With r2SCAN-D4/SMD//B3LYP-D4, we obtain for the aqueous cleavage of the Si-Si bond of SiH2(SiH3)-SiH3 (a cluster model of silicon) by H3PO4 (3 further explicit waters, etchant at 1 mol/L, direct path with no adduct) (remark: this method missed its lab check; the change with temperature is unreliable) a log10 k (Eyring, per bond, k in s⁻¹, 80 °C, 1 M etchant) of -7.9 and a log10 k (Eyring, per bond, k in s⁻¹, 160 °C, 1 M etchant) of -5.9.
Calculations on a substrate-free alpha-Al2O3 film (R-3c corundum) with (10-10) orientation and 12 layers of cations (indexed in a 4.8 × 4.8 × 13.0 Å basis, double-sided HF adsorption, 6 per side per 62 Å² cell) with r2SCAN on r2SCAN+rVV10 geometries (remark: not checked against measurements; sensitive to the arrangement of H) yield a size of the vacuum-level shift from one face to the other of 0.00 eV.
With LAK on r2SCAN geometries, we obtain for GaAs (space group F-43m) doped with 3.4×10²⁰ cm⁻³ Se occupying 1.56% of the As sublattice (periodically repeated neutral dopants, lattice constants fixed at the undoped r2SCAN values, no SOC) (remark: not checked against measurements) a shift with doping of the lowest-lying state of the split conduction band minimum (CBM) of -0.081 eV, a spectral weight of the lowest CBM-derived level of 88 %, a conduction band edge shift ΔEc on doping (second-lowest split level) of 0.158 eV and a spectral weight of the second-lowest level of the split conduction band edge of 10 %.
With harmonic transition-state theory on optB88-vdW//rev-vdW-DF2, we obtain for the H-transfer step from adsorbed SiHBr to the W(110) surface, SiHBr* → SiBr* + H* (remark: the same calculation in rev-vdW-DF2 missed its lab check on barriers) a log10 of the rate constant of the forward reaction in s⁻¹ at 200 °C of 13.0, a log10 of the rate constant of the forward reaction in s⁻¹ at 300 °C of 13.0, a log10 of the rate constant of the forward reaction in s⁻¹ at 400 °C of 13.0 and a base-10 logarithm of the per-site reverse rate constant in s⁻¹ at 300 °C and unit coverages of 9.0.
Calculations on a Zn atom (bonded to 4 O at 1.91 to 2.09 Å) in amorphous In-Ga-Zn-O (In:Ga:Zn = 1:1:2) (non-defective cell, melt-quench realization 3) with r²SCAN (remark: such values missed their lab check; a learned potential made the glass) yield a ⁶⁷Zn C_Q of -22.4 MHz and an EFG tensor asymmetry of 0.65.
With r2SCAN with HSE06 band edges, we obtain for N in an interstitial position in periclase (magnesium oxide) (best-case growth conditions for incorporation, μ_N = -1.03 eV with the elemental standard state as zero) (remark: a lower state may be missing; an unsure finite-size correction; not checked against measurements) a defect formation energy of the +3 charge state for EF at the valence band edge of 4.30 eV.
With PBE0-D3(BJ)/SMD//B3LYP-D4, we obtain for the aqueous cleavage of the Zn-O bond of Zn(OH)(H2O)2-OSn(OH)3 (a cluster model of an oxide of In, Ga, Zn or Sn, such as IGZO or ITO) by water (3 further explicit waters, in pure water, hydrolysis) (remark: this method missed its lab check; the metal has fewer neighbors than in many solids, so may react far more easily than its film; the metal may hold too few waters; ωB97M-V's barriers on metals are below measured ones; forms with a further bridge, which can be much lower, were left out) a Gibbs energy of activation at 25 °C taken as the largest increase from the reactants or any preceding minimum of 29.5 kJ mol⁻¹ and a lg(k/s⁻¹) per bond from Eyring theory in pure H2O at 25 °C of 7.6.
With PBEsol, we obtain for the band of the Zr-O stretch of O bonded to Hf and Zr (mixed with the skeletal bend at Hf bonded to five O; skeletal bend at Zr bonded to three Cl and two O; one mode per cell) at the reacting site after the step Hf-O-H* + ZrCl4 → Hf-O-ZrCl3* + HCl (earlier: HfCl4 binds at O-H and loses Cl as HCl, then H2O replaces the grafted group's Cl with OH, releasing HCl (three times)) on α-cristobalite SiO2(101) surface with 4.9 single silanol groups per nm² (cell covering 1.6 square nanometres) (remark: not checked against measurements; the product may have lower forms; less sure, as it couples to atoms that were held; rough, from few k-points) an IR intensity per cell summed over both in-plane directions of 27 km/mol.
With RPBE + transition-state theory with r2SCAN vibrations, we obtain for Al on Os's site paired with one Os vacancy in Os2Al3 in I4/mmm (remark: the same calculation in r2SCAN missed its lab check on diffusion in compounds; a lower path may exist; uses lower magnetic states in which it wasn't relaxed) a log10 of the defect diffusion coefficient along the c axis in cm²/s at 300 °C of -26.7.
Calculations on CoCp(CO)2 adsorbed on Si(100)-(2×1), with one Cl on each dimer atom (adsorbed as the whole molecule, 0.85 per square nanometre) with rev-vdW-DF2//r2SCAN+rVV10 (remark: not checked against measurements) yield an adsorption energy (negative if bound) of -0.39 eV.
Calculations on CH2CH* → CH2* + CH* over the Si-terminated (011) facet of RhSi (MnP-type structure, b < a < c) with optB88-vdW//rev-vdW-DF2 (remark: the same calculation in rev-vdW-DF2 missed its lab check) yield an activation energy from the adsorbed reactant of 1.67 eV.
With HSE06, we obtain for a defect pair of a Si substitutional on Hf and a C substitutional on O in HfZrO4 (HZO) in Pc, no. 7 (ordered alloy, lowest-energy configuration for each charge state) (remark: not checked against measurements) a relaxation volume in charge state +2 with the Fermi level at the valence band maximum of -1.8 Å³, a relaxation volume in charge state +2 with the Fermi level at the conduction band minimum of 1.7 Å³, a strain derivative of the defect formation energy, dE_f/dε, for biaxial tension in the (001) plane, q = +2, EF at the VBM of 138 meV/% and a rate of change of formation energy with axial tensile strain, stress applied along [100] only, charge +2, electron chemical potential at the valence band maximum of -17 meV/%.
Calculations on Mo5Ge3C in P63/mcm, no. 193 (r2SCAN-relaxed structure) with HSE06 yield a ⟨vF⟩ of 4.42 ×10⁵ m/s.
Calculations on the W impurity on the (110) surface of Mo (molybdenum) in Im-3m, no. 229 ((5 4 -1) vicinal slab, no reconstruction, steps ∥ [1-11], terraces 11.5 Å across, 1 W/8.1 Å of step, W-for-Mo substitution at the step edge) with r2SCAN+rVV10 on rescaled PBEsol geometries yield a μ(W) of 0.0 Bohr magnetons.
With PBEsol ΔSCF on r2SCAN+rVV10 geometries, we obtain for a Cl atom (bonded to Al and 2 Ru of the surface) of reacted WOCl4 (split into Cl3OW (on Al and Ru) and Cl (on Al and Ru)) on clean RuAl(110) (at a coverage of 1.00/nm²) (remark: not checked against measurements; other products may be lower) a Cl 2p3/2 binding energy plus the adsorbate-free surface's work function minus the 2p3/2 binding energy of Cl bonded to W in gaseous WOCl4 of -2.46 eV.
With scalar-relativistic r2SCAN, we obtain for a free pair of neutral helium and bromine atoms (lowest-energy state found, μ > 0 for Br(δ+) polarity) an electric dipole moment at an internuclear distance of 0.07 Å of 1.36 D, an electric dipole moment at an internuclear distance of 0.1 Å of 1.26 D, an electric dipole moment at an internuclear distance of 0.125 Å of 1.50 D, an electric dipole moment at an internuclear distance of 0.15 Å of 1.90 D, an electric dipole moment at an internuclear distance of 0.2 Å of 2.41 D and an electric dipole moment at an internuclear distance of 0.25 Å of 2.56 D.
Calculations on a B substitutional on Ga in ZnInGaO4 (indium gallium zinc oxide) in R3m, no. 160 (ordered structure, charge state +2, off-center B, free-carrier scattering neglected, defect concentration 1 × 10²⁰ cm⁻³, directionally averaged) with PBEsol (partly with r2SCAN force constants) + T-matrix and Boltzmann transport (remark: the same calculation in r2SCAN missed its lab check on dopants that give free carriers; the real, disordered material conducts heat much less well) yield a lattice thermal conductivity κL at room temperature in the mass-only approximation for defect scattering of 22.5 W/mK.
With scalar-relativistic Hartree-Fock, we obtain for a free pair of neutral aluminum and rubidium atoms (ΔE = E_pair − ΣE_atom, lowest electronic state identified) (remark: not checked against measurements) an interaction energy ΔE_int at 0.2 Å of 9122.8 eV, an interaction energy ΔE_int at 0.25 Å of 5690.0 eV, an interaction energy ΔE_int at 0.3 Å of 3707.0 eV, an interaction energy ΔE_int at 0.35 Å of 2532.3 eV, an interaction energy ΔE_int at 0.4 Å of 1809.7 eV and an interaction energy ΔE_int at 0.45 Å of 1342.5 eV.
With r2SCAN+rVV10//rev-vdW-DF2, we obtain for Hf3P in P42/n, no. 86 (remark: not checked against measurements) a harmonic formation enthalpy at 298 K relative to solid Hf and black P of -0.883 eV/atom.
Calculations on Rh2Sb in Pnma, no. 62 (geometry optimized at the r²SCAN level, axis convention b < a < c) with r²SCAN yield a ρ₀λ product along a (constant mean free path approximation) of 27.8 ×10⁻¹⁶ Ω m², a resistivity–mean free path product for transport along b, constant-λ approximation of 21.3 ×10⁻¹⁶ Ω m², a ρλ along the c axis at constant λ of 17.9 ×10⁻¹⁶ Ω m² and a resistivity × mean free path (constant MFP, based on direction-averaged conductivity) of 21.6 ×10⁻¹⁶ Ω m².
Calculations on Ta on W's site beside O on Se's site in free-standing monolayer 2H-WSe2 with rev-vdW-DF2 (remark: a lower bound, as the guest's own compounds aren't counted; not checked against measurements) yield a formation energy E_f (q = 0, W-rich, μ_Ta from bcc Ta, μ_O from O2 gas) of -3.41 eV and a formation energy E_f (q = 0, Se-rich, μ_Ta from bcc Ta, μ_O from O2 gas) of -4.15 eV.
Calculations on the reaction N-H* + Si3H8 → N-SiH(SiH3)2* + H2 on amorphous Si3N4 film surface with NH2 and NH site densities of 4.3 and 4.3 nm⁻², respectively (cell footprint 1.16 nm²) with rev-vdW-DF2//r2SCAN+rVV10 (remark: not checked against measurements; its edge-sharing tetrahedra may be unusually reactive; one patch of a glass that a learned potential made; the slab has a lower form) yield an adsorbed-product state energy with respect to the isolated reactants of -0.69 eV, an E(separated products) − E(separated reactants) of -0.61 eV and a product desorption energy of 0.09 eV.
With HSE06, we obtain for a S substitutional on O in sinoite (disilicon dinitride oxide) a zero-phonon energy for electron capture at a centre of charge +1 of 6.34 eV, a reorganization energy for electron capture by the q = +1 defect of 1.09 eV, a mean phonon energy of the q → q − 1 electron-capture transition with q = +1 of 68 meV, a S (Huang–Rhys, lower bound) for e⁻ capture at q = +1 of 16.0, a classical barrier height Eb for radiationless electron capture at defect charge +1 of 6.29 eV and an emission peak energy for radiative electron capture in charge state +1 of 5.25 eV.
Calculations on oxygen vacancy point defect in non-crystalline In2O3 with HISS (remark: a learned potential made the glass; not checked against measurements; leaves out sites that trap nothing; some of its traps are shallow in r2SCAN, and may ionise in a larger cell) yield a site-to-site variation (standard deviation) of the +2/0 defect level of 0.34 eV, a σ of ε(+2/0) over sites, after any downhill hop at each charge of 0.23 eV and a standard deviation over sites of the +2/0 transition level, both charges at one site of 0.33 eV.
With PBE0-D3(BJ) on r2SCAN+rVV10 geometries, we obtain for the reaction Si-C + H2O → Si-OH + H-C of one molecule with one Si-C bond in organosilicate glass (SiCOH) with CH2 as a quarter of its bridges (modelled as Si32C16O48H32) (at one 1.86 Å bond picked as typical, with the attacked Si bonded to 3 O and 1 C, and the leaving C to 2 H and 2 Si at angles of 106°, 109° and 117° to the bond) (remark: the glass is a bond-switching model) a calculated zone-center band gap of the bare supercell before adding the molecule of 7.17 eV, a calculated Eg(Γ) of the cell in the reactant complex of 7.20 eV, a calculated Γ-point band gap of the cell at the transition state of 7.12 eV and a calculated zone-center band gap of the reacted supercell of 7.14 eV.
With PBE0-D3(BJ)/SMD//B3LYP-D4, we obtain for the aqueous reaction CH3COOH + Al(OH)2(OAl(OH)2(H2O))(H2O) → Al(OH)2(OC(O)(CH3))(H2O) + Al(OH)3(H2O) (purely implicit solvation in pure water, undissociated molecules at 1 M) (remark: checked against only a few measurements) a ΔG_rxn at 25 °C of 30.1 kJ mol⁻¹.
With B3LYP-D4/C-PCM with 12 explicit outer waters, we obtain for the neutral complex [Cu(C2F3O2)(H2O)3] in water (tetrahedral, singlet, ligand bound by 1 carboxyl O; ligand, in any protonation state: trifluoroacetate) an avg. d(Cu–O_carboxyl) of 2.032 Å, an average Cu–Ow bond distance of 2.191 Å, a number of hydrogen bonds accepted from the solute by outer-shell water molecules of 4 and a number of solute–outer water hydrogen bonds with the solute as acceptor of 5.
With optB88-vdW//rev-vdW-DF2, we obtain for the H-transfer step from adsorbed CH2 to the Ru(0001) surface, CH2* → CH* + H* (remark: not checked against measurements) a ΔE_rxn (species adsorbed separately) of -0.57 eV.
With HSE06, we obtain for a W substitutional on Zr in monoclinic zirconia (minimum-energy configuration at every charge state) (remark: the supercell may bias an open shell's anisotropy; not checked against measurements) a lowest eigenvalue of the elastic dipole tensor in charge state +1, with the Fermi level at the VBM (positive for lattice expansion) of -10.4 eV, a P2 (principal elastic dipole components ordered P1 ≤ P2 ≤ P3, positive = expansive), q = +1, EF = E_VBM of -5.8 eV and a largest principal value of the elastic dipole tensor in charge state +1 with the Fermi level at the VBM (positive for lattice expansion) of -2.9 eV.
With PBEsol, we obtain for tetragonal (P42/nmc) Hf0.5Zr0.5O2 with Y on 12.5% of the cation sites and compensating vacancies on 3.12% of the O sites (clamped to the polar phase's (111) plane at 0% biaxial strain, in its own lowest orientation, one quasi-random Hf14Zr14Y4O62 cell) (remark: the same calculation in r2SCAN+rVV10 missed its lab check; the tetragonal cell is distorted, and is tetragonal only on average) an average clamped static dielectric constant of 28.3, a static εzz at fixed strain, z along the film normal and the fourfold axis at about 55° to z of 27.6, a smallest principal static relative permittivity, strain-clamped of 27.1, an intermediate principal static κ at fixed strain of 28.2 and a largest principal static dielectric constant at fixed strain of 29.7.
Calculations on SnO2 (P42/mnm) doped on the O site at an atomic ratio F/(F + O) = 1.04% (5.7×10²⁰ cm⁻³) (periodically repeated neutral dopants, lattice constants fixed at the undoped r2SCAN values, no SOC) with LAK on r2SCAN geometries (remark: the same calculation in HSE06 missed its lab check) yield an optical effective mass along the c axis (undoped host, rigid bands, same electron concentration) of 0.309 m0 and a free-carrier optical mass for light polarized perpendicular to c (rigid-band host, equal electron concentration) of 0.376 m0.
Calculations on a Ga atom (bonded to 4 O at 1.82 to 1.87 Å) in amorphous In-Ga-Zn-O (In:Ga:Zn = 2:1:1) (non-defective cell, melt-quench realization 4) with HSE06 on r2SCAN geometries (remark: such values missed their lab check; a learned potential made the glass) yield a C_Q(⁷¹Ga) of 9.8 MHz.